Within RPBE + dilute-defect thermodynamics, Os on Al's site in Os2Al3 (I4/mmm) (the 4e Al site) (remark: not checked against measurements; it's magnetic in only some functionals) is found to have an effective formation energy at low temperature (stoichiometric crystal) of 1.86 eV. Within ωB97X-D3(BJ), gaseous AlH2(NEtMe2) (name: (ethyldimethylamine)dihydridoaluminium) is found to have a Hirshfeld charge on the Al atom of 0.09 e, a Hirshfeld charge on each lone H on the central Al of -0.19 e, a Hirshfeld charge on the ethyldimethylamine ligand of 0.30 e, a Hirshfeld spin population on the Al atom of 0.77, a Hirshfeld spin population on each lone H on the central Al of 0.06 and a Hirshfeld spin population on the ethyldimethylamine ligand of 0.13. One impact of a neutral 35 eV Ar atom on bare m-HfO<sub>2</sub>(-111) surface (incident along the normal, aimed at a point 0.1 Å from the middle of the widest gap between the top atoms, on a line that passes 0.30 Å from O 2.0 Å below the top and 1.78 Å from Hf 1.5 Å below the top, slab at 0 K, at the moment of the greatest force on the projectile) was studied in PBEsol on r2SCAN geometries (remark: not checked against measurements; one trajectory, not a mean), where its potential energy (relative to the slab at rest and the projectile far away) equals 16.31 eV. Within DFT-r2SCAN, Zn on Cd's site at the coherent twin boundary on (111) in CdTe (F-43m) (a rotation twin, charge 0) (remark: not checked against measurements) is found to have a segregation energy (on the site nearest the fault plane, negative if bound) of 0.009 eV, a segregation energy (on the lowest site near the fault, negative if bound) of 0.001 eV and a change in the fault energy per 1% of sites (estimated for a dilute random solution) of 0.0 mJ/m². Within PBE0-D3(BJ)//ωB97X-D3(BJ), the gas-phase dissociative electron attachment e⁻ + Rh(hfac)(C2H4)2 → Rh(C2H4)2 + hfac⁻ (hfac: hexafluoroacetylacetonato) (remark: not checked against measurements) is found to have a thermochemical threshold energy at 0 K of 0.02 eV. Within HSE06 ΔSCF on r2SCAN geometries, an In atom (neighbours O at 2.11, 2.15, 2.20, 2.31 and 2.63 Å; H at 1.75 Å; nearest metal Ga at 3.10 Å; 1.75 Å from the defect) at interstitial H (charge -1; as H on metal; nearest metals In at 1.8 Å, In at 2.0 Å, Ga at 2.8 Å, In at 3.0 Å and In at 3.6 Å) in amorphous indium gallium oxide with an atomic In:Ga ratio of 1:2 (remark: not checked against measurements; a learned potential made the glass; usually not the lowest form at this charge; includes a lasting rearrangement of the glass; without the cell's charged background, about 0.2 eV higher per unit of positive charge) is found to have a core-level In 3d binding-energy shift (relative to its element's mean in the defect-free film) of -0.02 eV. Within LAK ΔSCF on r2SCAN geometries, an In atom (neighbours O at 2.04, 2.13, 2.19 and 2.38 Å; H at 1.73 Å; nearest metal Zn at 3.15 Å; 1.73 Å from the defect) at interstitial H (charge -1; as H on metal; nearest metals In at 1.7 Å, In at 2.2 Å, Zn at 2.3 Å, Zn at 3.4 Å and In at 3.5 Å) in amorphous In-Ga-Zn-O (In:Ga:Zn = 10:1:1) (remark: not checked against measurements; a learned potential made the glass; usually not the lowest form at this charge; includes a lasting rearrangement of the glass; without the cell's charged background, about 0.2 eV higher per unit of positive charge) is found to have a core-level In 3d binding-energy shift (relative to its element's mean in the defect-free film) of 0.20 eV. a 5-atom Ir cluster on monolayer MoS2 (lowest form found, unreacted with the surface) was studied in DFT-PBEsol (remark: the same calculation in r2SCAN+rVV10 missed its lab check; the program warned about an electronic state), where its binding energy per atom against isolated adatoms (positive if bound) equals 1.47 eV, its energy to detach one atom as an isolated adatom equals 2.25 eV, its energy per atom relative to the bulk metal equals 2.82 eV and its binding energy per atom against free atoms (positive if bound) equals 5.56 eV. Within r2SCAN+rVV10//rev-vdW-DF2, Cu(111) with adsorbed CH<sub>3</sub>CCH (remark: the same calculation in rev-vdW-DF2 missed its lab check on binding energies) is found to have a harmonic free energy of adsorption at 10 Pa (200 °C) of -0.55 eV, a harmonic free energy of adsorption at 10 Pa (300 °C) of -0.29 eV and a harmonic free energy of adsorption at 10 Pa (400 °C) of -0.04 eV. F-terminated m-ZrO<sub>2</sub>(-111) (18.0 F nm⁻²) was studied in r2SCAN ΔSCF on r2SCAN+rVV10 geometries (remark: its lab check passed, but had no case like this; the surface is metastable, as it has a lower form), where its core-level O 1s binding energy (interior line, about 5 Å deep, from the vacuum level, calibrated to one measured line) equals 537.51 eV. Within rev-vdW-DF2, CH<sub>3</sub>CH<sub>2</sub>CH<sub>2</sub>C* → CH<sub>3</sub>CH<sub>2</sub>CHC* + H* on Co/Si-terminated CoSi(100) (remark: this method missed its lab check) is found to have an activation barrier from the adsorbed reactant of 0.73 eV. A random atom in amorphous In-Ga-Zn-O (In:Ga:Zn = 2:3:1) (defect-free) was studied in r2SCAN ΔSCF (remark: not checked against measurements; a learned potential made the glass), where its core-level Zn 2p binding-energy shift (relative to its element's mean in the defect-free film, mean over 4 sites) equals 0.17 eV, its core-level Zn 2p binding-energy shift (relative to its element's mean in the defect-free film, lowest of 4 sites) equals -0.04 eV, its core-level Zn 2p binding-energy shift (relative to its element's mean in the defect-free film, highest of 4 sites) equals 0.41 eV and its scatter (1σ) of the core-level Zn 2p binding-energy shift (over 4 sites) equals 0.19 eV. Within r2SCAN+rVV10, an inhibitor layer of imidazole (bound by imidazole → imidazole*) on a-SiO<sub>2</sub> with an OH site density of 4.1 sites/nm² (1.45 nm² cell, 0.7 molecules per nm²) (remark: one patch of a glass that a learned potential made; the slab has a lower form; this layer may not form) is found to have a highest occupied level of the slab (relative to vacuum) of -6.59 eV and a lowest unoccupied level of the slab (relative to vacuum) of -2.01 eV. pyrrole adsorbed on bare RuO2(110) (coverage 0.85 per nm², intact) was studied in vdW-DF2 (remark: the same calculation in r2SCAN+rVV10 missed its lab check), where its adsorption energy (negative if bound) equals -0.93 eV. Within DD-r2SCAN, the (Sn<sub>Si</sub> + C<sub>i</sub>) complex in Si (silicon) (in its lowest form at each charge) is found to have a relaxation volume (charge 0) of 19.3 Å³, a slope of the formation energy with tensile biaxial strain in the (001) plane (charge 0, minimum over orientations) of -241 meV/%, a slope of the formation energy with tensile biaxial strain in the (001) plane (charge 0, maximum over orientations) of 30 meV/%, a slope of the formation energy with tensile strain under uniaxial stress along [110] (charge 0, minimum over orientations) of -149 meV/% and a slope of the formation energy with tensile strain under uniaxial stress along [110] (charge 0, maximum over orientations) of 67 meV/%. Within DFT (LDA), tetragonal P42/nmc HfO<sub>2</sub> co-doped with La on 3.12% of cation sites and F on 1.56% of anion sites (stress-free, one quasi-random Hf31LaO63F cell) (remark: the same calculation in r2SCAN+rVV10 missed its lab check) is found to have an energy relative to the polar Pca21 phase of 61.1 meV per formula unit. electron-impact cracking of Ni(CO)<sub>2</sub>(PH<sub>3</sub>) gas to Ni(CO)(PH<sub>3</sub>)⁺ + CO + 2e⁻ was studied in CCSD(T)//ωB97X-D3(BJ) (remark: not checked against measurements; some of this molecule's thresholds have a large triples correction), where its thermochemical threshold energy at 0 K equals 8.59 eV. Within ωB97X-D3(BJ), the encounter complex for gas-phase conversion of AlF<sub>3</sub> and Al(CH<sub>3</sub>)<sub>2</sub>Cl into AlClF<sub>2</sub> and Al(CH<sub>3</sub>)<sub>2</sub>F by ligand exchange (singlet) is found to have a Al-F distance (bond that the reaction breaks) of 1.79 Å, a Al-F Mayer bond order (bond that the reaction breaks) of 0.63, a Al-Cl distance (bond that the reaction breaks) of 2.10 Å, a Al-Cl Mayer bond order (bond that the reaction breaks) of 1.20, a Al-Cl distance (bond that the reaction forms) of 3.97 Å and a Al-Cl Mayer bond order (bond that the reaction forms) of 0.00. Within r2SCAN+rVV10, the reaction SiH3CH3(g) → SiH2CH3* + H* (dissociative adsorption) at the two atoms of one dimer (bare Si and bare Si) on clean Si(001)-2x1, one As in the nearest non-bonded like site of the top layer (2.36 nm² cell) is found to have a Si-Si distance at the transition state (a bond that the reaction forms) of 2.84 Å, a H-Si distance at the transition state (a bond that the reaction forms) of 1.59 Å, a Si-H distance at the transition state (a bond that the reaction breaks) of 1.74 Å and a lower bound on the transition state's imaginary frequency of 154 cm-1. MoO2Cl2 adsorbed on a full inhibitor layer of ethanethiol (bound by EtSH + OH* → C2H5S* + H2O; 4.5 per nm²), less one molecule per cell, on amorphous Al2O3 with 7.2 OH per nm² (1.11 nm² cell, gas at 10 Pa) was studied in transition-state theory on rev-vdW-DF2//r2SCAN+rVV10 (remark: not checked against measurements; one patch of a glass that a learned potential made; the slab has a lower form; with estimated vibrations), where its log10 of the equilibrium fractional coverage by the intact molecule, ignoring reactions (400 °C) equals -6.8. The exchange of a solute Nb atom with a neighboring Ir vacancy in Ir (iridium) (Fm-3m, #225) (2.72 Å jump with fractional vector 0, 0.5, 0.5) was studied in RPBE + a wind-force scattering model (remark: the same calculation in r2SCAN missed its lab check; its sign is often wrong in transition metals), where its electron-wind coefficient K, the wind's effective charge times the resistivity (negative if pushed along the electron flow) (current along the jump) equals 135 μΩ cm. Within rev-vdW-DF2, the dissociation of SiH<sub>3</sub>OC(CH<sub>3</sub>)(CHC(CH<sub>3</sub>)(O))* into acac* and SiH<sub>3</sub>* on Si-terminated RhSi(011) (MnP structure, b < a < c setting) (acac: acetylacetonate) (remark: this method missed its lab check; DFT didn't follow the whole path) is found to have an energy of the transition state relative to the gas-phase reactant of -1.11 eV. the reaction Ta((CH3)3CN)(N(CH3)2)3* → Ta((CH3)3CN)(CH3NCH2)(N(CH3)2)2* + H* on Al-terminated Al3Ta(110) precovered with 15.1 H per nm² (1.86 nm² cell) was studied in rev-vdW-DF2, where its C-H distance in the transition state (breaking bond) equals 1.92 Å, its magnitude of the transition state's imaginary frequency (rigid slab) equals 414 cm-1, its net Bader charge on the adsorbate in the transition state equals -0.80 e and its zero-point correction to the forward barrier equals -0.21 eV. H trapped at a vacancy of Mo in Mo3Si (Pm-3n) (H next to 3 Mo and 1 Si) was studied in DFT-r2SCAN, where its vibrational energy ħω of H in the fixed host (lowest of three modes) equals 124 meV, its vibrational energy ħω of H in the fixed host (middle of three modes) equals 132 meV and its vibrational energy ħω of H in the fixed host (highest of three modes) equals 170 meV.